Computed values

Q: What does r²SCAN give for Si (Fd-3m) with Sb on 3.12% of the Si sites (1.5×10²¹ cm⁻³) (periodic array of neutral dopants, at the undoped r2SCAN lattice, no spin-orbit coupling) (remark: the same calculation in HSE06 missed its lab check)?
A: The calculated doping-induced band gap change between the host-like band edges is -0.033 eV.

Q: What does ωB97M-V//ωB97X-D3(BJ) give for gaseous MgCl(NHMe) (name: chloro(methylamido)magnesium) (remark: not checked against measurements)?
A: The VIE is 8.38 eV, the first adiabatic ionization energy is 8.08 eV, the electron affinity (vertical) is 0.05 eV, the AEA is 0.56 eV and the first VDE of the corresponding monoanion is 1.22 eV.

Task: estimate the HSE06 result for the complex formed by interstitial manganese and a substitutional boron dopant in diamond cubic Si (space group Fd-3m, #227) (charge 0, spin 2, about Cs symmetry, nucleus: Si with 4 Si at 2.35 to 2.46 Å and 1 Mn at 2.46 Å, 2.46 Å from the atom with the most spin, mean of 2 alike).
Answer: Voronoi spin population of the atom 0.057 electrons, s-orbital spin population in the atom's PAW sphere -0.002 electrons, atomic p spin population ρ_p (PAW sphere) 0.019 electrons and d-projected spin magnetization within the atom's PAW sphere 0.002 electrons

Task: estimate the LDA on r2SCAN geometries result for the intrinsic stacking fault (ISF) on (111) in C (space group Fd-3m, #227).
Answer: planar fault energy 269 mJ/m²